{"formula": "complex of one oxygen vacancy and 2 fluorine atoms near the m-HfO2(001)/a-SiO2 interface", "case": "d = 5.9 Å from interface 1 into m-HfO2", "xc": "HISS", "remark": "one site in one model; involves a charge at which the stack's own anions bond to each other; its depth differs with its charge; the same calculation in HSE06 missed its lab check", "ε(+2/+1) − E_VBM (monoclinic HfO2) [eV]": 1.67}
{"formula": "reaction Mo((CH3)3CN)(N(CH3)2)2* → Mo((CH3)3CN)(N(CH3)2)* + N(CH3)2* on Si-terminated Mo5Si3(110)", "xc": "rev-vdW-DF2", "remark": "the barrier may be too low, as DFT didn't follow the whole path", "stretched Mo-N bond length in the TS geometry (bond breaking) [Å]": 2.92, "magnitude of the imaginary frequency at the transition state in the rigid-slab approximation [cm⁻¹]": 40, "Bader charge on the adsorbate in the transition state (net) [e]": -0.94, "ΔE_ZPE‡ for the forward reaction [eV]": -0.02}
{"formula": "reaction [Cd(C2H3O2)(H2O)5]⁺ + C2H3O2⁻ ⇌ [Cd(C2H3O2)2(H2O)3] + 2 H2O in aqueous solution", "case": "ligand, in any protonation state: acetate", "xc": "PBE0-D3(BJ)/SMD//B3LYP-D4 with 12 explicit outer waters", "remark": "the same calculation in ωB97M-V/SMD missed its lab check; the method's mean absolute error on like measurements is 3.3 log units", "log₁₀ K_bind (25 °C)": 3.3}
{"formula": "monoclinic zirconium dioxide", "sg": "P2_1/c", "case": "complex of chlorine substituting for oxygen and silicon substituting for zirconium, lowest-energy configuration for each charge state", "xc": "HSE", "remark": "not checked against measurements", "E_f(strained) − E_f(unstrained) for q = -1 at EF = E_VBM, hydrostatic ΔV/V0 = -1.5% [meV]": 94, "E_f(strained) − E_f(unstrained) for q = -1 at EF = E_VBM, hydrostatic ΔV/V0 = +1.5% [meV]": -89, "strain-induced shift in formation energy under -2% in-plane biaxial strain on (001), q = -1, EF = E_VBM [meV]": 258, "strain-induced shift in formation energy under +2% in-plane biaxial strain on (001), q = -1, EF = E_VBM [meV]": -253, "formation energy change ΔE_form at the VBM for defect charge -1 (uniaxial stress ∥ [100], -1% strain) [meV]": 22, "formation energy change ΔE_form at the VBM for defect charge -1 (uniaxial stress ∥ [100], +1% strain) [meV]": -22}
{"formula": "HF + SiF3(SiF3) reaction yielding SiHF3 + SiF4 in water", "case": "solutes in molecular (undissociated) form, 1 M in pure water, implicit solvation only", "xc": "PBE0-D3(BJ)/SMD//B3LYP-D4", "remark": "checked against only a few measurements; the continuum hydrates HF too weakly", "ΔG_rxn at 25 °C [kJ/mol]": -149.0}
{"formula": "SiH3Cl_ad on the NiSi(111) facet terminated by both Ni and Si in the presence of 7.8 preadsorbed nickel atoms per nm²", "case": "supercell area of 1.16 nm²", "xc": "optB88-vdW//rev-vdW-DF2", "remark": "the same calculation in rev-vdW-DF2 missed its lab check on clean surfaces; an adsorbed state may be short-lived; it may split as it lands", "ΔE_ads (negative for stable adsorption) [eV]": -1.33}
{"formula": "bilayer of α-In2Se3-type Al2Te3 (fourfold side down) in AbBcA AbBcA stacking", "case": "site letters run upward through the stack, cations lowercase and anions uppercase", "xc": "rev-vdW-DF2", "remark": "not checked against measurements; rough, as the gap is nearly or fully closed; sensitive to the choice of valence shells", "stacking energy relative to AbBcA BcCaB [meV per unit cell]": 98.58, "vertical distance between the nearest atomic planes of adjacent layers [Å]": 4.191}
{"formula": "amorphous In-Ga-Zn oxide (In:Ga:Zn = 3:2:1)", "case": "O atom (bonded to 2 In and 1 Ga at 1.87 to 2.12 Å), defect-free, quenched sample 7", "xc": "LAK on r2SCAN geometries", "remark": "such values missed their lab check; a learned potential made the glass", "nuclear quadrupole coupling constant C_Q of ¹⁷O [MHz]": 4.80}
{"formula": "HfZrO4", "sg": "Pc", "case": "Ga on Hf's site next to interstitial H, polar orthorhombic phase, Hf and Zr in alternate (001) planes, charge -1, spin 1/2, about C1 symmetry, nucleus: Zr with 7 O at 2.03 to 2.28 Å, 3.28 Å from the atom with the most spin", "xc": "PBEsol on HSE06 geometries", "remark": "this charge is never the stable one", "quadrupolar coupling constant of ⁹¹Zr [MHz]": -23.0, "N↑ − N↓ in the atom's Voronoi cell [electrons]": 0.005}
{"formula": "the gas-phase protolysis Ti(N(CH3)2)3Cp + N2H4 → Ti(N(CH3)2)3(NH2NH) + CpH", "xc": "PW6B95-D3(BJ)//ωB97X-D3(BJ)", "remark": "the same calculation in ωB97M-V missed its lab check on activation energies; part of the path wasn't followed, so the barrier may be higher", "Δ‡H at 298 K (singlet PES, referenced to separated reactants) [kJ/mol]": 88.0}
{"formula": "oxygen-vacancy–nitrogen complex near the interface of an amorphous Al2O3 film on amorphous InGaZn4O7", "case": "0.2 angstroms inside the Al2O3 (amorphous) from interface 1", "xc": "HSE", "remark": "one site in one model; the passivant doesn't stay bonded at the defect", "total spin moment in charge state +5 [Bohr magnetons]": 0.00, "minimum bond length at the N atom (N–O bond), charge state +5 [Å]": 1.224, "IAO atomic charge of N for the defect in charge state +5 [e]": 0.37}
{"formula": "SiO2/Si0.75Ge0.25(001) system with the in-plane lattice parameter fixed to that of Si", "case": "O atom (bonded to 2 Si at 1.62 to 1.71 Å with an angle of 167°; 3.8 Å from the defect's centre; 0.1 Å into the amorphous SiO2 from the interface) at a Si vacancy (charge -1; spin moment 1 μB; 3.4 Å into the Si0.75Ge0.25 from the interface) in a stack", "xc": "HSE06 ΔSCF", "remark": "atoms' shifts narrowly missed their lab check; one small model of the interface; the alloy is an ordered stand-in; the mean of any spin-split line; atoms move off their sites; a bond of the stack has broken; the defect has rebonded away from its first site", "EB − ⟨EB⟩ for O 1s (average taken inside the amorphous SiO2 without the defect) [eV]": -1.84}
{"formula": "zircon-type ZrSiO4", "case": "silicon vacancy, M_tot = 1 μ_B at q = -3, M_tot = 0 μ_B at q = -4", "xc": "r²SCAN", "remark": "one charge is never the lowest (negative U); such barriers missed their lab check, and real ones can be far lower", "ΔEb for electron capture, q = -3 (classical, from potential energy curves along the configuration coordinate) [eV]": 0.52, "non-radiative electron-capture barrier by Marcus theory, starting from charge state -3 [eV]": 0.81}
{"formula": "O vacancy near the interface of amorphous Al2O3 on one-layer WSe2", "case": "d = 4.9 Å from interface 2 into a-Al2O3, local coordination 3 × Al", "xc": "HSE06+D3(BJ)", "remark": "one site in one model; one charge is only metastable; not converged with the cell's size; a lower structure may be missing; this method missed its lab check", "(+2/+1) charge transition level above the VBM of monolayer WSe2 [eV]": 1.94, "trap depth ε(+2/+1) below the monolayer WSe2 CBM [eV]": -0.19, "(+2/+1) charge transition level above the VBM of amorphous Al2O3 [eV]": 4.23, "energy from the +2/+1 transition level up to the amorphous Al2O3 CBM [eV]": 1.20}
{"formula": "a-SiO2 terminated by OH at an areal density of 4.1 nm⁻²", "case": "band of the Si-C stretch of CH2 bonded to C and Si (mixed with the skeletal bend at Si bonded to C, two Cl and O; one mode per cell) at the reacting site before the step O-H* + O-Si(nPr)Cl2* → (O)2Si(nPr)Cl* + HCl (earlier: Si(nPr)Cl3 binds at O-H and loses Cl as HCl), 1.5 nm² surface cell", "xc": "rev-vdW-DF2", "remark": "such values missed their lab check in r2SCAN+rVV10; one small patch, and a learned potential made the glass", "harmonic frequency [cm⁻¹]": 754}
{"formula": "GaP (gallium phosphide)", "case": "nickel substituting for gallium, M_tot = 2 μ_B at q = -1, M_tot = 1 μ_B at q = -2", "xc": "HSE", "remark": "such values missed their lab check", "E_rel (q = -1, from the q = -2 geometry) [eV]": 0.17, "Huang-Rhys parameter for charge state -1, from the relaxed geometry of charge state -2": 8.5, "effective vibrational quantum ħΩ at charge -1 along the generalized coordinate Q between charge states -1 and -2 [meV]": 19, "E_rel (q = -2, from the q = -1 geometry) [eV]": 0.16, "Huang-Rhys parameter for charge state -2, from the relaxed geometry of charge state -1": 8.1, "effective vibrational quantum ħΩ at charge -2 along the generalized coordinate Q between charge states -1 and -2 [meV]": 18}
{"formula": "a-InZnO (In:Zn = 1:5)", "case": "Zn atom (bonded to 4 O; 3.21 Å from the defect) at an O vacancy holding one H (charge -1; as H on metal; the missing O was bonded to 4 Zn; nearest metals Zn at 1.7 Å, Zn at 1.8 Å, Zn at 1.9 Å, Zn at 2.1 Å and Zn at 3.2 Å)", "xc": "LAK on r2SCAN geometries", "remark": "such values missed their lab check; a learned potential made the glass; it may ionize in a larger cell; metals trap two of the electrons, and in HSE06 such forms are almost never as stable as charge +1", "zinc-67 quadrupolar coupling C_Q [MHz]": 30.5}
{"formula": "gas-phase dissociative electron attachment e⁻ + PMe2(OiPr) → PMe2⁻ + OiPr", "xc": "CCSD(T)//ωB97X-D3(BJ)", "remark": "not checked against measurements", "thermochemical threshold at 0 K [eV]": 3.12}
{"formula": "Si–O bond scission in Si(CH3)3–OSiH3 (low-k SiCOH cluster model) by H3PO4 together with H3O⁺ in water", "case": "explicit solvation by 3 extra waters, 1 molar etchant in preassociated form, direct channel, not via an adduct", "xc": "ωB97M-V/C-PCM//B3LYP-D4", "remark": "this method missed its lab check; the change with temperature is unreliable", "log10 k (Eyring, per bond, k in s⁻¹, 80 °C, 1 M preassociated etchant)": -3.3, "log10 k (Eyring, per bond, k in s⁻¹, 160 °C, 1 M preassociated etchant)": -2.1}
{"formula": "second transition structure in the aqueous cleavage of the silicon-silicon bond of SiH2(SiH3)-SiH3 (a cluster model of silicon) by HF", "case": "1 further explicit water, etchant at 1 mol/L, associative path; at this point: Si-Si breaks and H transfer", "xc": "B3LYP-D4/C-PCM", "length of the Si–Si bond to the leaving group [Å]": 2.793, "magnitude of the unstable-mode frequency [cm⁻¹]": 286}
{"formula": "luzonite Ga3AlAs4", "sg": "P-43m", "case": "Cr on Al's site, an ordered alloy", "xc": "r²SCAN", "d_min(Cr–As), q = -2 [Å]": 2.47, "off-center distance of the Cr dopant, charge state -2 [Å]": 0.00}
{"formula": "reaction SiCl3OCH(CH3)2* → CH3CH(CH3)O* + SiCl3* on Si/Ti-terminated C54-TiSi2(131) (axes a < b < c)", "xc": "rev-vdW-DF2", "remark": "this method missed its lab check; the path may rise further; a lower path, on which other bonds change too, may exist; only an estimate, as no saddle converged; further bonds break past the saddle", "transition-state energy relative to the adsorbed reactant [eV]": 0.86, "saddle-point energy with respect to the gaseous reactant [eV]": -0.33}
{"formula": "tetragonal NbAl3 (niobium trialuminide)", "sg": "I4/mmm", "case": "vacancy-assisted tantalum migration, substituting for Al, as a complex with a vacant Al site", "xc": "RPBE on r2SCAN geometries", "remark": "not checked against measurements", "solute–vacancy binding energy (positive = attractive) [eV]": 0.38}
{"formula": "clean (0001) surface of β-Si3N4", "case": "intact adsorbed Ru(EtCp)2, adsorbed at a surface density of 0.67 × 10¹⁴ per cm²", "xc": "r2SCAN on r2SCAN+rVV10 geometries", "remark": "the surface is metastable, as it has a lower form; partly dissociated, with a bond stretched by over 18%", "vacuum level (VL) shift due to the adsorbate, referenced to the adsorbate-free surface [eV]": -1.60}